Q: What does DFT-PBEsol give for the (010) facet of calcium vanadium oxide (Ca2VO4) [Pbam] (13.7 Å thin film)?
A: The total magnetic moment per atom is 0.14 μ_B/atom.

Q: What does r2SCAN+rVV10 give for the (0001) facet of Pt-Ni-Cu compound PtNi2Cu3 [R-3m] (18.8 Å thin film)?
A: The total magnetic moment per atom is 0.25 μ_B/atom.

Q: What does DFT-r2SCAN give for NdSeF [P4/nmm]?
A: The total magnetic moment per atom is 1.00 μ_B/atom.

Task: estimate the DFT-PBEsol result for a (110) thin film of Ti-Rh-Ag compound Ti4RhAg (thickness of about 8 Å, with substitution of the outermost Rh by Au).
Answer: total magnetic moment per atom 0.29 μ_B/atom